Simulation summary

1. monoclinic hafnium oxide, substitutional iridium on the hafnium site, net spin moment: 1 μB for charge -4, 0 μB for charge -5, metastable defect configuration for charge -5: DD-r²SCAN (remark: one charge is never the lowest (negative U); an unsure charge correction; such values missed their lab check) vertical photoionization energy (electron release from charge -5) 2.15 eV